* Mo in Im-3m, (100) cleavage with Ca replacing Mo atoms at the fracture plane, 2.52 Ca atoms/nm² (1 per 4 primitive surface cells), charge-neutral supercell, cleaved between atomic layers 1.58 Å apart: r2SCAN meta-GGA (remark: not checked against measurements; r2SCAN probably overstates the clean faces' magnetism) change in the work of rigid separation from the pure host value, per calcium atom -3.40 eV, ideal cleavage strength (rigid separation) 34.8 GPa, change in peak cohesive stress (σ<sub>max</sub> − σ<sub>max</sub>,pure)/σ<sub>max</sub>,pure -18.9 %